Within RPBE ΔSCF on r2SCAN+rVV10 geometries, a surface Ru atom (bonded to 9 Ru, and to Cl of the adsorbate; level with the adsorbate-free surface's top heavy atom; one of 9 alike) beside the adsorbed product of the step MoCl3* → MoCl2* + Cl* (earlier: MoCl5 dissociates at its bond to Cl, then the fragment gives Cl to the face) on clean Ru(0001) surface (surface coverage 0.99 nm⁻²) (remark: its lab check passed, but had no case like this; the product may have lower forms) is found to have a Ru 3d5/2 core-level binding energy relative to EF (calibrated against one experimental peak) of 279.75 eV and a Ru 3d5/2 binding energy shift relative to the substrate peak of -0.25 eV.

Within RPBE-D3//r2SCAN+rVV10, the CO + bare rutile SnO2(110) system (adsorbed without dissociation, 0.78/nm²) (remark: electrons probably enter the slab's conduction band, so it's sensitive to the cell and method; a lower structure may have been missed; depends on the slab's thickness; a bond of the surface opens) is found to have an E_ads (negative for stable adsorption) of -0.85 eV.